Calculated properties

r²SCAN predicts that Cr₅MoSi₂ (#115) has a reflectance (λ = 450 nm) of 59 %, a reflectance (λ = 550 nm) of 59 %, a reflectance (λ = 633 nm) of 61 % and a reflectance (λ = 650 nm) of 61 %. r²SCAN predicts that Hg2PO3F (Ibam) has an average electron effective mass of 0.39 mₑ. r²SCAN gives AlCuCa (#57) a principal component of the electric field gradient at the calcium site of 1.54 ×10²¹ V/m², a Ca quadrupolar asymmetry parameter ηQ of 0.93, a Ca quadrupolar coupling magnitude of 1.52 MHz, a highest NQR transition frequency for Ca of 0.296 MHz, a principal component of the electric field gradient at the copper site of 2.45 ×10²¹ V/m² and a Cu quadrupolar asymmetry parameter ηQ of 0.83. r²SCAN predicts that In₇ZnSr₂ (#115) has an absorptive part ε2 of the interband dielectric function averaged from 800 to 2500 nm of 23. r²SCAN gives Zr (R-3m) a DOS at EF of 1.02 per eV per atom. r²SCAN gives Pt₃La₂ (#43) a L* of 77, an a* value of 0.00, a b* of -1 and a chroma in the CIE L*a*b* colour space of 1. r2SCAN+SOC predicts that C₃H₁₄N₂O₁₁S₂U (#2) has a VB spin splitting of 0.00 meV, a VB spin-splitting coefficient α of 0.00 eV Å, an energy separation of the spin-split conduction bands of 0.00 meV and a linear spin-splitting coefficient of the conduction band of 0.00 eV Å. r2SCAN+rVV10 gives ScTlSeS (#160) a per-atom electron population of the occupied S(3p) states of 4.8 and an occupied S 3p band center relative to the valence band maximum of -2.95 eV.